First-principles data

RPBE-D3//r2SCAN+rVV10 predicts that hexafluorobutadiene adsorbed on amorphous Si3N4 with 4.3 NH2 and 4.3 NH per nm² (coverage 0.86 per nm², intact) (remark: not checked against measurements; one small patch, and a learned potential made the glass; the surface is metastable, as it has a lower form; at best metastable, as a reacted form is lower in r2SCAN+rVV10) has an adsorption energy, negative when adsorption is favourable of -0.41 eV.
r2SCAN+rVV10 predicts that adsorption structure of SiCl₄ on bare, non-hydroxylated β-Ga₂O₃(010) (coverage 0.73 per nm², intact) (remark: not checked against measurements; the surface is metastable, as it has a lower form; at best metastable, as a reacted form is lower in r2SCAN+rVV10) has an adsorption energy, negative when adsorption is favourable of -2.14 eV.
vdW-DF2 gives Br₂ adsorbed on Ru(0001) precovered with 1 ML H in fcc hollows (coverage 0.99 per nm², intact) (remark: not checked against measurements; at best metastable, as a reacted form is lower in r2SCAN+rVV10) an adsorption energy, negative when adsorption is favourable of -0.36 eV.
RPA@PBEsol//r2SCAN+rVV10 predicts that SiH4 adsorbed on fluorinated rutile SnO2(110), with 4.7 terminal F and 4.7 bridging F per nm² (coverage 0.78 per nm², intact) (remark: not checked against measurements; depends on the slab's thickness; at best metastable, as a reacted form is lower in r2SCAN+rVV10) has an adsorption energy, negative when adsorption is favourable of -0.09 eV.
rev-vdW-DF2 gives SiH2Cl2 adsorbed on Si-terminated C54-TiSi2(111) (remark: this method missed its lab check; some starts fell apart, so it may be short-lived) a surface binding energy of the adsorbate, Eb (negative if bound) of -0.46 eV and a formation energy E_f with respect to gaseous HCl, SiH₄ and H₂ of -2.05 eV.
ωB97M-V//r2SCAN+rVV10 predicts that acetylacetone (enol) adsorbed on fluorinated monoclinic HfO2(001), with 7.6 bridging F per nm² (coverage 0.95 per nm², intact) (remark: not checked against measurements; one of several forms of this termination; the surface is metastable, as it has a lower form) has an adsorption energy, negative when adsorption is favourable of -1.64 eV.
RPBE-D3//r2SCAN+rVV10 predicts that SiH₂Cl₂ on (2×1) Si₀.₅Ge₀.₅(100) with the dimer dangling bonds saturated by hydrogen, one H per dimer atom (coverage 0.82 per nm², intact) (remark: not checked against measurements; one random arrangement of the alloy) has an adsorption energy, negative when adsorption is favourable of -0.30 eV.
HSE06-D3//r2SCAN+rVV10 gives SiCl₄/a-Al₂O₃ (7.2 F nm⁻²) (coverage 0.90 per nm², intact) (remark: not checked against measurements; one small patch, and a learned potential made the glass; the surface is metastable, as it has a lower form) an adsorption energy, negative when adsorption is favourable of -0.74 eV.